Calculated properties

Within r2SCAN meta-GGA, substitutional Cl at the O site in low-density amorphous InGaZnO4 (ρ = 4.75 g/cm³) (charge -1, as a chloride ion, with two electrons trapped near it, with Cl bonded to Ga at 2.26 Å, In at 2.70 Å, Zn at 2.71 Å) (remark: a learned potential made the glass; in a larger cell the conduction band may take its electrons) is found to have a maximum harmonic wavenumber ν̃_max of the defect atoms, host held fixed of 302 1/cm and a q_Bader of that Cl of -0.67 e.